Simulation summary

formula & space group & case & theory & remark & ²⁹Si isotropic hyperfine coupling constant [MHz] & anisotropic ²⁹Si hyperfine constant b (A∥ = a + 2b) [MHz] \\
\hline
4H-SiC & - & F atom occupying a C lattice site complexed with a vanadium atom occupying a Si lattice site, 4H polytype, charge 0, spin 1, on the hexagonal site of Si and the quasi-cubic site of C, about Cs symmetry, nucleus: Si with 4 C at 1.85 to 1.91 Å, 3.09 Å from the atom with the most spin, mean of 2 alike & PBEsol on HSE06 geometries & the isotropic part lacks core polarization & -21.2 & -0.93 \\
diamond cubic Si & Fd-3m & Bi on Si's site next to Zn on Si's site, charge 0, spin 1/2, about Cs symmetry, nucleus: Si with 4 Si at 2.35 to 2.36 Å, 6.05 Å from the atom with the most spin, mean of 2 alike & DD-PBE0 on HSE06 geometries & probably depends on the cell's size; the isotropic part lacks core polarization & -4.90 & -3.65 \\